{"formula": "Se4 V1 Zr1", "sg": "P21", "case": "(100)-oriented surface, 11.1 Å slab", "xc": "HSE06", "remark": "doubtful: the cells may differ in a second way, such as a distortion that only some of them made, so their differences needn't come from the stated change", "workfunction [eV]": 5.8}
{"formula": "Bi1 K3 O4", "sg": "P-1", "case": "(100)-oriented surface, 12.1 Å slab", "xc": "HSE06", "calculated band gap [eV]": 2.8}
{"formula": "Fe1 Ga5 Ta1", "sg": "P4/mmm", "xc": "AM05", "electronic density of states near the Fermi level (within about 0.4 eV) [states/eV per atom]": 0.514}
{"formula": "Ag2 Ca1 Zn2", "sg": "I4/mmm", "case": "(100)-oriented surface, 6.2 Å slab", "xc": "r2SCAN", "surface energy per unit area [J m⁻²]": 0.9}
{"formula": "O6 Ra2 Sc1 W1", "sg": "Fm-3m", "xc": "r2SCAN+SOC", "electronic density of states near the Fermi level (within about 0.4 eV) [states/eV per atom]": 0.300}
{"formula": "Ga5 Ta6", "sg": "P63/mmc", "xc": "PBEsol", "electronic density of states near the Fermi level (within about 0.4 eV) [states/eV per atom]": 0.439}
{"formula": "Bi1 Se1 Sn1", "sg": "P3m1", "case": "In at the Bi position (next to 3 Bi and 3 Se), on 1 of 8 sublattice sites", "xc": "r2SCAN+rVV10", "unit-cell parameter a [angstrom]": 4.301, "unit-cell parameter c [angstrom]": 11.04, "avg. dopant–NN distance (6 neighbors) [angstrom]": 3.032, "change in average atomic volume [%]": -2.309}
{"formula": "Bi1 Pd5 Se2", "sg": "I4/mmm", "xc": "r2SCAN+D3(BJ)", "calculated band gap [eV]": 0.0}
{"formula": "LaBrI2", "sg": "Cmcm", "xc": "LDA", "calculated band gap [eV]": 2.2}
{"formula": "Na2 O6 Te1 Ti1", "sg": "R3", "case": "neutral vacancy on the Te sublattice, 40-site supercell", "xc": "GW (G₀W₀@r2SCAN)", "calculated largest spacing between adjacent energy levels near the Fermi level [eV]": 1.866, "calculated gap between the highest occupied and lowest unoccupied levels [eV]": 1.673}
{"formula": "C1 Ge3 Si4", "sg": "I-42m", "case": "B at the C position, on 1 of 8 sublattice sites", "xc": "LDA", "remark": "doubtful: it includes the strain energy of another functional's geometry", "ΔE_sub [eV]": -0.1}
{"formula": "NdTe3", "sg": "Cmcm", "xc": "r2SCAN+D3(BJ)", "calculated band gap [eV]": 0.0}
{"formula": "Ge2 La3 Pt4", "sg": "C2/m", "xc": "PBEsol", "formation energy per atom [eV/atom]": -1.0}
{"formula": "Co4 Ir1 Pt1", "sg": "P-3m1", "case": "(10-10)-oriented surface, 9.0 Å slab", "xc": "HSE06", "electronic density of states near the Fermi level (within about 0.2 eV) [states/eV per atom]": 0.322, "spin polarization around the Fermi energy [%]": -12.00, "largest local spin magnetic moment μ_spin [μB]": 2.359}
{"formula": "C1 N3 Ti3 V1", "sg": "R3m", "xc": "r2SCAN", "electronic density of states near the Fermi level (within about 0.4 eV) [states/eV per atom]": 0.422}
{"formula": "T-yttrium niobate", "case": "(001)-oriented surface, 10.9 Å slab", "xc": "HSE12", "EA [eV]": 2.8}